Simulation summary

OFR2 run on orthorhombic Ti3Ir2NiGa2Si in Amm2, no. 38 (remark: doubtful: it includes the strain energy of another functional's geometry) finished: energy of formation = -0.8 eV/atom
r²SCAN run on tetragonal AgCu2AsTe4 in I-42m, no. 121 finished: energy of formation = -0.1 eV/atom
GGA-PBEsol run on Sc4RhCo3 in P4/mmm finished: volume = 15 Å³/atom
GGA-PBEsol run on hexagonal CaZnGe in P6_3/mmc, no. 194 finished: elastic constant C33 = 57.28 GPa, elastic constant C44 = 40.46 GPa, Poisson's ratio (Hill average) = 0.189, longitudinal speed of sound in a polycrystal = 4.891 km/s, transverse speed of sound in a polycrystal = 3.028 km/s, elastic Debye temperature = 360.5 K
MACE-MPA-0 (machine-learned potential) run on Co2NiRuAl4 in Pmm2 finished: bulk modulus = 187 GPa
PBEsol+SOC run on monoclinic Mn2CoS2O4 in Cm, no. 8 finished: net moment = 0.6 μB/atom
DD-PBE0 run on BaLuTe2Cl in P4/mmm finished: calculated band gap = 1.5 eV
GGA-PBEsol run on trigonal InCu5 in P-3m1, no. 164 finished: energy of formation = 0.2 eV/atom
rVV10 run on triclinic C12H4F4Cl2Se2 in P-1, no. 2, -1.5% uniaxial strain along [010], other dimensions held (remark: doubtful) finished: hole mass (harmonic mean over directions) = 1.088 m_e
HSE06 run on rhombohedral LiSbSe2 in R-3m, no. 166 (remark: doubtful: it includes the strain energy of another functional's geometry) finished: energy of formation = -0.7 eV/atom
r²SCAN run on rocksalt indium phosphide, -1% biaxial strain in the (001) plane finished: density = 5.916 g/cm³, mean distance to the nearest neighbour = 2.721 Å, shortest distance from P to its first shell of neighbours = 2.721 Å, longest distance from P to its first shell of neighbours = 2.764 Å, strain normal to the (001) plane = 0.589 %; vs lab value: unstrained InP (zincblende, F-43m): density 4.789 g/cm³
GGA-PBEsol run on rhombohedral PbSi8C in R3m, no. 160 finished: bulk modulus = 84 GPa